Simulation summary

With r2SCAN meta-GGA, we obtain for HoPtGa in Pnma an interband imaginary permittivity ε″ at 0.5 eV of 69, an interband imaginary permittivity ε″ at 0.75 eV of 56, an interband imaginary permittivity ε″ at 1 eV of 39, an interband imaginary permittivity ε″ at 1.25 eV of 23, an interband imaginary permittivity ε″ at 1.5 eV of 16 and an interband imaginary permittivity ε″ at 2 eV of 12. With r2SCAN meta-GGA, we obtain for tantalum iron boride (Ta₂FeB₂) in #65 an interband imaginary permittivity ε″ at 0.5 eV of 63, an interband imaginary permittivity ε″ at 0.75 eV of 52, an interband imaginary permittivity ε″ at 1 eV of 42, an interband imaginary permittivity ε″ at 1.25 eV of 38, an interband imaginary permittivity ε″ at 1.5 eV of 28 and an interband imaginary permittivity ε″ at 2 eV of 22. With r2SCAN meta-GGA, we obtain for Zn8In in I4/mmm an interband imaginary permittivity ε″ at 3 eV of 11 and an interband imaginary permittivity ε″ at 5 eV of 1.2. With r2SCAN meta-GGA, we obtain for D019 Fe₃Ge an interband imaginary permittivity ε″ at 3 eV of 14 and an interband imaginary permittivity ε″ at 5 eV of 8.4. Calculations on La2Rh2In in P4/mbm with r2SCAN meta-GGA yield an interband imaginary permittivity ε″ at 3 eV of 13 and an interband imaginary permittivity ε″ at 5 eV of 7.2. With r2SCAN meta-GGA, we obtain for BaNi4In6 in I-42m an interband imaginary permittivity ε″ at 3 eV of 16 and an interband imaginary permittivity ε″ at 5 eV of 6.3. With r2SCAN meta-GGA, we obtain for Ba2Zn3Al2 in C2/m an interband imaginary permittivity ε″ at 0.5 eV of 77, an interband imaginary permittivity ε″ at 0.75 eV of 44, an interband imaginary permittivity ε″ at 1 eV of 32, an interband imaginary permittivity ε″ at 1.25 eV of 26, an interband imaginary permittivity ε″ at 1.5 eV of 24 and an interband imaginary permittivity ε″ at 2 eV of 18. Calculations on intermetallic Mg₄PdCu₂ in #166 with r2SCAN meta-GGA yield an interband imaginary permittivity ε″ at 0.5 eV of 57, an interband imaginary permittivity ε″ at 0.75 eV of 46, an interband imaginary permittivity ε″ at 1 eV of 45, an interband imaginary permittivity ε″ at 1.25 eV of 28, an interband imaginary permittivity ε″ at 1.5 eV of 23 and an interband imaginary permittivity ε″ at 2 eV of 10.